Calculated properties

DD-PBE0 on HSE06 geometries run on 2H-aluminum nitride, vacancy on the Al sublattice (V_Al), charge -1, spin 1, about Cs symmetry, nucleus: Al with 4 N at 1.87 to 1.90 Å, 1.87 Å from the atom with the most spin finished: quadrupole coupling eQVzz/h of ²⁷Al = 3.85 MHz, net spin on the atom (in its Voronoi cell) = 0.001 electrons
DD-PBE0 on HSE06 geometries run on alpha-Al2O3 (space group R-3c), Cl on O's site next to a vacancy of Al, charge -1, spin 1/2, about C1 symmetry, nucleus: Al with 6 O at 1.82 to 2.00 Å, 1.88 Å from the atom with the most spin finished: quadrupole coupling eQVzz/h of ²⁷Al = -2.63 MHz, net spin on the atom (in its Voronoi cell) = -0.004 electrons